Calculated properties

Within DFT-r2SCAN, Mn3Co4Sn (I4/mmm) is found to have a mean energy of a set of vacancies of 1.38 eV.
Within DFT-r2SCAN, Co5Fe2Ge (No. 55) is found to have a mean energy of a set of vacancies of 1.18 eV.